r2SCAN gives an Ag-for-Fe substitution (Ag_{Fe}) (site 2 of 4) in cubic iron germanide (Fe₁₃Ge₃) [Pm-3m] (1 out of 26) a lattice parameter a of 5.801 Å, a ⟨dNN⟩ (dopant site, 8-fold coordination) of 2.568 Å and a change in average atomic volume of 1.673 %. HSE06 predicts that a Si-for-As substitution (Si_{As}) in orthorhombic CuAsSe [Pnma] (1 out of 8) has a density of states within about 0.4 eV of the Fermi energy of 0.154 states/eV per atom. MACE-MPA-0 (machine-learned potential) predicts that a Zr-for-Sn substitution (Zr_{Sn}) in stannite copper zinc tin sulfide (1 out of 4) has a substitution energy E_sub of -2.66 eV. MACE-MPA-0 (machine-learned potential) gives the (0 0 1) surface plane of orthorhombic Sr₃GeO [Pnma] (t_film = 7.1 Å) (remark: doubtful: the cell's symmetry or starting geometry may have kept it from a lower structure) a surface energy per unit area of 0.53 J/m². optB88-vdW predicts that trigonal ordered In₀.₅Ga₀.₅Te [P-3m1] (remark: doubtful: it includes the strain energy of another functional's geometry) has a formation energy per atom of -0.32 eV atom⁻¹. MACE-MPA-0 (machine-learned potential) gives the (10-10) surface of Rh2Ga2Ge [P-3m1] (10.7 Å film) a surface energy per unit area of 1.33 J/m². r2SCAN+D3(BJ) predicts that a neutral S interstitial in Pt5S4Se6 [P-3m1] (45-atom cell) has a maximum change in position of a host atom of 0.660 Å. B3PW91 predicts that triclinic copper fluorosilicate (CuSiF₆) [P-1] has a theoretical VBM–CBM gap of 4.43 eV. MACE-MPA-0+D3(BJ) (machine-learned potential) predicts that a Ge-for-C substitution (Ge_{C}) in orthorhombic copper(I) dicyanamide (CuC₂N₃) [Cmcm] (1 out of 12) has a substitution energy E_sub of 0.83 eV. r2SCAN predicts that triclinic MoPt₂Se₂S₃Te [P1] (remark: doubtful: it includes the strain energy of another functional's geometry) has a mixing energy relative to MoPt₂Se₅Te and MoPt₂S₅Te in the Cm structure of -1.075 meV atom⁻¹. r2SCAN+SOC predicts that hexagonal Nb-Au-In compound NbAuIn [P6₃/mmc] has a density of states within about 0.4 eV of the Fermi energy of 0.826 states/eV per atom. v2-sregTM predicts that trigonal Lu-Pd-Al compound LuPdAl [P31m] has a density of states within about 0.4 eV of the Fermi energy of 0.617 states/eV per atom. PBEsol predicts that monoclinic Si₁₁Ge [C2] has an incompressibility of 75 GPa. r2SCAN gives the (1 1 0) surface plane of orthorhombic Ti-Pd compound Ti₂Pd₃ [Cmcm] (t_film = 8.9 Å) a surface energy per unit area of 1.85 J/m². r2SCAN predicts that an As-for-Si substitution (As_{Si}) in wurtzite-stannite Cu₂CdSiSe₄ (1 out of 4) has a lattice parameter a of 8.045 Å, a lattice parameter b of 6.863 Å, a lattice constant c of 6.604 Å, a ⟨dNN⟩ (dopant site, 4-fold coordination) of 2.512 Å and a change in average atomic volume of 1.694 %. PBEsol predicts that orthorhombic Co₅GaBC [Imm2] has a mass density of 8.527 g/cm³, a ⟨dNN⟩ of 2.043 Å, a lattice parameter a of 2.688 Å, a lattice parameter b of 5.078 Å, a lattice constant c of 11.05 Å and a mean nearest-neighbour (NN) distance of boron for a coordination number of 7 of 2.016 Å. r2SCAN+SOC predicts that tetragonal V-Mo compound VMo₂ [I4/mmm] has a density of states within about 0.4 eV of the Fermi energy of 0.546 states/eV per atom. HISS predicts that the (1 0 0) surface plane of tetragonal barium magnesium oxide (BaMgO₂) [P4/nmm] (t_film = 11.8 Å) has a theoretical lowest direct bandgap of 4.587 eV. PBEsol+SOC predicts that Si substituting for O (6-fold site) in hexagonal La2O3 [P-3m1] (11.1% Si) has a M_tot per cell of 1.995 μ_B, a max. atomic spin moment ms of 0.445 μ_B and a largest orbital moment magnitude on any atom of 0.010 μ_B. PBEsol predicts that rhombohedral cesium rubidium scandium sulfide (Cs₃RbSc₄S₈) [R3m] has an average volume per atom of 24.6 A^3/atom. r2SCAN predicts that a neutral Sb-on-In antisite (site 3 of 3) in In3Al2AsSb4 [Imm2] (30-atom cell, from the pure elements) has an E_form of 1.86 eV. SOGGA predicts that the (100) surface of Co3NiSiGe [Pmn21] (3.7 Å film) (remark: doubtful: it includes the strain energy of another functional's geometry) has a surface energy per unit area of 2.38 J/m². LDA gives the (0 1 0) surface plane of orthorhombic Sc₂S₂Te [Immm] (t_film = 10.1 Å) a theoretical VBM–CBM gap of 1.23 eV. HISS gives the (1 0 0) surface plane of tetragonal sodium magnesium tin selenide (Na₂MgSnSe₄) [I-4] (t_film = 17.2 Å) (remark: doubtful: it includes the strain energy of another functional's geometry) a surface energy per unit area of 0.35 J/m².